amorphous InGaZnO$_4$ with a low mass density of 4.75 g cm⁻³, O atom (bonded to 2 In and 2 Zn at 1.99 to 2.32 Å), melt-quench model no. 8, without defects by LAK on r2SCAN geometries (remark: such values missed their lab check; a learned potential made the glass) → electric quadrupole coupling constant C_Q of the O-17 nucleus 3.07 MHz
non-crystalline In–Ga–Zn oxide with [In]:[Ga]:[Zn] = 3:1:1, O atom (bonded to 4 In; 3.58 Å from the defect) at an O vacancy holding one H (charge +1; as H on metal; the missing O was bonded to 2 In and 2 Zn; nearest metals Zn at 2.0 Å, In at 2.1 Å, In at 2.4 Å, Zn at 2.6 Å and Zn at 3.1 Å) by HSE06 on r2SCAN geometries (remark: such values missed their lab check; a learned potential made the glass) → electric quadrupole coupling constant C_Q of the O-17 nucleus 2.00 MHz
indium zinc oxide (amorphous, 1 In per 3 Zn), O atom (of a hydroxyl; neighbours Zn at 2.04 Å (which has 5 O), Zn at 2.10 Å (4 O), In at 2.32 Å (6 O); H at 0.970 Å; 0.97 Å from the defect) at interstitial H (charge +1; as a hydroxyl; nearest metals Zn at 2.4 Å, Zn at 2.4 Å, Zn at 2.4 Å, In at 2.5 Å and In at 2.7 Å) by LAK on r2SCAN geometries (remark: such values missed their lab check; a learned potential made the glass) → electric quadrupole coupling constant C_Q of the O-17 nucleus -6.12 MHz, electric field gradient asymmetry parameter 0.49
amorphous In-Ga-Zn oxide (In:Ga:Zn = 2:1:1), O atom (bonded to 3 In at 2.05 to 2.20 Å), defect-free, quenched sample 1 by LAK on r2SCAN geometries (remark: such values missed their lab check; a learned potential made the glass; the sign means little, as η is near 1) → electric quadrupole coupling constant C_Q of the O-17 nucleus -3.65 MHz
amorphous In-Zn oxide (In:Zn = 1:1), O atom (neighbours Zn at 1.91 Å (which has 4 O), Zn at 1.97 Å (3 O), In at 2.18 Å (5 O), In at 2.48 Å (6 O); 3.02 Å from the defect) at interstitial H (charge -1; as H on metal; nearest metals Zn at 1.6 Å, Zn at 1.8 Å, In at 2.6 Å, In at 2.8 Å and Zn at 3.2 Å) by r2SCAN (remark: such values missed their lab check; a learned potential made the glass; usually not the lowest form at this charge; includes a lasting rearrangement of the glass) → electric quadrupole coupling constant C_Q of the O-17 nucleus 2.37 MHz, electric field gradient asymmetry parameter 0.66
non-crystalline In–Ga–Zn oxide with [In]:[Ga]:[Zn] = 3:1:2, O atom (bonded to 3 In and 1 Zn at 2.00 to 2.19 Å), melt-quench model no. 3, without defects by LAK on r2SCAN geometries (remark: such values missed their lab check; a learned potential made the glass) → electric quadrupole coupling constant C_Q of the O-17 nucleus -1.54 MHz
non-crystalline In–Ga–Zn oxide with [In]:[Ga]:[Zn] = 1:3:2, O atom (bonded to 2 Ga and 1 Zn at 1.83 to 2.02 Å) (the higher in coupling of 2 such), melt-quench model no. 5, without defects by r2SCAN (remark: such values missed their lab check; a learned potential made the glass) → electric quadrupole coupling constant C_Q of the O-17 nucleus 6.05 MHz, electric field gradient asymmetry parameter 0.51
amorphous In-Ga-Zn oxide (In:Ga:Zn = 3:2:1), O atom (bonded to 1 In, 1 Ga and 1 Zn; 2.65 Å from the defect) at an O vacancy holding two H (charge +2; as one H on metal and a hydroxyl; the missing O was bonded to 2 In and 1 Zn; nearest metals In at 1.9 Å, Zn at 2.3 Å, In at 2.6 Å, Ga at 2.9 Å and Ga at 3.3 Å) by HSE06 on r2SCAN geometries (remark: such values missed their lab check; a learned potential made the glass) → electric quadrupole coupling constant C_Q of the O-17 nucleus 3.92 MHz
non-crystalline In–Ga–Zn oxide with [In]:[Ga]:[Zn] = 4:1:1, O atom (bonded to 3 In and 1 Zn; 3.85 Å from the defect) at an O vacancy holding one H (charge -1; as H on metal; the missing O was bonded to 1 In and 2 Ga; nearest metals Zn at 1.7 Å, In at 1.8 Å, In at 2.3 Å, In at 2.4 Å and Ga at 3.5 Å) by HSE06 on r2SCAN geometries (remark: such values missed their lab check; a learned potential made the glass; metals trap two of the electrons, and in HSE06 such forms are almost never as stable as charge +1) → electric quadrupole coupling constant C_Q of the O-17 nucleus -2.37 MHz
amorphous In-Ga-Zn oxide (In:Ga:Zn = 10:1:1), O atom (bonded to 4 In at 2.07 to 2.41 Å), defect-free, quenched sample 3 by LAK on r2SCAN geometries (remark: such values missed their lab check; a learned potential made the glass) → electric quadrupole coupling constant C_Q of the O-17 nucleus 3.54 MHz
amorphous In-Zn oxide (In:Zn = 1:2), O atom (bonded to 2 In and 2 Zn; 3.54 Å from the defect) at an O vacancy holding one H (charge -1; as H on metal; the missing O was bonded to 1 In and 3 Zn; nearest metals In at 1.9 Å, Zn at 1.9 Å, Zn at 2.3 Å, Zn at 2.4 Å and Zn at 3.6 Å) by r2SCAN (remark: such values missed their lab check; a learned potential made the glass; it may ionize in a larger cell; metals trap two of the electrons, and in HSE06 such forms are almost never as stable as charge +1) → electric quadrupole coupling constant C_Q of the O-17 nucleus -1.66 MHz, electric field gradient asymmetry parameter 0.14
a-Ga$_2$O$_3$, O atom (bonded to 3 Ga; 3.31 Å from the defect) (the lower in coupling of 2 such) at an O vacancy holding one H (charge -1; as H on metal; the missing O was bonded to 3 Ga; nearest metals Ga at 1.7 Å, Ga at 1.9 Å, Ga at 2.3 Å, Ga at 3.4 Å and Ga at 3.6 Å) by LAK on r2SCAN geometries (remark: such values missed their lab check; a learned potential made the glass; metals trap two of the electrons, and in HSE06 such forms are almost never as stable as charge +1) → electric quadrupole coupling constant C_Q of the O-17 nucleus 5.02 MHz
non-crystalline In–Ga–Zn oxide with [In]:[Ga]:[Zn] = 2:2:1, O atom (bonded to 2 In and 2 Ga; to 2 In and 1 Ga without the defect; 3.28 Å from the defect) at interstitial H (charge +1; as a hydroxyl; nearest metals Ga at 2.3 Å, Ga at 2.4 Å, Ga at 2.6 Å, Zn at 2.7 Å and In at 2.7 Å) by HSE06 on r2SCAN geometries (remark: such values missed their lab check; a learned potential made the glass) → electric quadrupole coupling constant C_Q of the O-17 nucleus -3.27 MHz
gallium zinc oxide (amorphous, 1 Ga per 2 Zn), O atom (bonded to 2 Ga and 1 Zn; 3.58 Å from the defect) at interstitial H (charge -1; as H on metal; nearest metals Ga at 1.5 Å, Zn at 2.2 Å, Zn at 2.3 Å, Zn at 2.9 Å and Zn at 3.4 Å) by LAK on r2SCAN geometries (remark: such values missed their lab check; a learned potential made the glass; usually not the lowest form at this charge) → electric quadrupole coupling constant C_Q of the O-17 nucleus 4.72 MHz
non-crystalline In–Ga–Zn oxide with [In]:[Ga]:[Zn] = 1:2:1, O atom (bonded to 2 In and 1 Ga; 3.30 Å from the defect) at an O vacancy (charge +2; the missing O was bonded to 1 In and 2 Ga; nearest metals In at 1.8 Å, Ga at 2.1 Å, Ga at 2.9 Å, Zn at 3.2 Å and Ga at 3.3 Å) by HSE06 on r2SCAN geometries (remark: such values missed their lab check; a learned potential made the glass) → electric quadrupole coupling constant C_Q of the O-17 nucleus 5.66 MHz
amorphous In-Ga-Zn oxide (In:Ga:Zn = 5:1:3), O atom (bonded to 1 In and 2 Ga; to 1 In, 2 Ga and 1 Zn without the defect; 2.67 Å from the defect) at an O vacancy (charge +2; the missing O was bonded to 3 In and 1 Zn; nearest metals In at 2.3 Å, In at 2.3 Å, Zn at 2.6 Å, In at 2.6 Å and In at 3.7 Å) by r2SCAN (remark: such values missed their lab check; a learned potential made the glass) → electric quadrupole coupling constant C_Q of the O-17 nucleus 4.51 MHz, electric field gradient asymmetry parameter 0.37
amorphous In-Ga oxide (In:Ga = 3:1), O atom (bonded to 3 In; 3.99 Å from the defect) at an O vacancy (charge +2; the missing O was bonded to 4 In; nearest metals In at 2.0 Å, In at 2.2 Å, In at 2.3 Å, In at 3.0 Å and Ga at 3.2 Å) by r2SCAN (remark: such values missed their lab check; a learned potential made the glass) → electric quadrupole coupling constant C_Q of the O-17 nucleus 3.98 MHz, electric field gradient asymmetry parameter 0.33
amorphous In-Ga-Zn oxide (In:Ga:Zn = 4:2:3), O atom (bonded to 1 In, 1 Ga and 1 Zn; 1.67 Å from the defect) at interstitial H (charge -1; as a hydroxyl; nearest metals Ga at 2.4 Å, Zn at 2.6 Å, Zn at 2.8 Å, In at 2.9 Å and Ga at 3.0 Å) by r2SCAN (remark: such values missed their lab check; a learned potential made the glass; metals trap two of the electrons, and in HSE06 such forms are almost never as stable as charge +1) → electric quadrupole coupling constant C_Q of the O-17 nucleus 4.19 MHz, electric field gradient asymmetry parameter 0.49
indium zinc oxide (amorphous, 5 In per 1 Zn), O atom (bonded to 3 In and 1 Zn at 2.03 to 2.23 Å), melt-quench model no. 2, without defects by r2SCAN with semicore states (remark: such values missed their lab check; a learned potential made the glass) → electric quadrupole coupling constant C_Q of the O-17 nucleus -1.17 MHz
non-crystalline In–Ga–Zn oxide with [In]:[Ga]:[Zn] = 1:4:1, O atom (bonded to 2 Ga and 1 Zn; 2.64 Å from the defect) at an O vacancy (charge +2; the missing O was bonded to 3 Ga; nearest metals Ga at 2.0 Å, Ga at 2.1 Å, Ga at 2.2 Å, Ga at 2.9 Å and Ga at 3.5 Å) by LAK on r2SCAN geometries (remark: such values missed their lab check; a learned potential made the glass; includes a lasting rearrangement of the glass) → electric quadrupole coupling constant C_Q of the O-17 nucleus 5.12 MHz
non-crystalline In–Ga–Zn oxide with [In]:[Ga]:[Zn] = 1:1:4, O atom (bonded to 1 Ga and 3 Zn; to 1 In, 1 Ga and 2 Zn without the defect; 3.53 Å from the defect) at interstitial H (charge +1; as a hydroxyl; nearest metals Zn at 2.3 Å, Zn at 2.4 Å, Zn at 2.4 Å, Zn at 2.6 Å and Zn at 2.7 Å) by r2SCAN (remark: such values missed their lab check; a learned potential made the glass; includes a lasting rearrangement of the glass) → electric quadrupole coupling constant C_Q of the O-17 nucleus 3.28 MHz, electric field gradient asymmetry parameter 0.81
indium zinc oxide (amorphous, 1 In per 5 Zn), O atom (neighbours Zn at 2.01 Å (which has 4 O), Zn at 2.02 Å (4 O), In at 2.07 Å (4 O), Zn at 2.13 Å (5 O); 2.55 Å from the defect) at an O vacancy (charge 0; the missing O was bonded to 3 In and 2 Zn; nearest metals In at 1.5 Å, Zn at 2.2 Å, Zn at 2.3 Å, In at 2.6 Å and In at 2.6 Å) by HSE06 on r2SCAN geometries (remark: such values missed their lab check; a learned potential made the glass; the sign means little, as η is near 1) → electric quadrupole coupling constant C_Q of the O-17 nucleus -2.69 MHz, electric field gradient asymmetry parameter 0.91
gallium zinc oxide (amorphous, 1 Ga per 5 Zn), O atom (of a hydroxyl; neighbours Ga at 1.93 Å (which has 4 O), Zn at 2.12 Å (4 O), Zn at 2.37 Å (3 O); H at 0.979 Å; 0.98 Å from the defect) at interstitial H (charge -1; as a hydroxyl; nearest metals Zn at 2.3 Å, Zn at 2.4 Å, Ga at 2.5 Å, Zn at 2.5 Å and Zn at 2.6 Å) by HSE06 on r2SCAN geometries (remark: such values missed their lab check; a learned potential made the glass; it may ionize in a larger cell; metals trap two of the electrons, and in HSE06 such forms are almost never as stable as charge +1; includes a lasting rearrangement of the glass) → electric quadrupole coupling constant C_Q of the O-17 nucleus -5.18 MHz, electric field gradient asymmetry parameter 0.29
indium gallium oxide (amorphous, 1 In per 1 Ga), O atom (bonded to 2 In and 2 Ga; 3.94 Å from the defect) at interstitial H (charge -1; as a hydroxyl; nearest metals In at 2.4 Å, Ga at 2.5 Å, In at 2.5 Å, In at 2.7 Å and Ga at 3.0 Å) by HSE06 on r2SCAN geometries (remark: such values missed their lab check; a learned potential made the glass; metals trap two of the electrons, and in HSE06 such forms are almost never as stable as charge +1; includes a lasting rearrangement of the glass; the sign means little, as η is near 1) → electric quadrupole coupling constant C_Q of the O-17 nucleus 1.91 MHz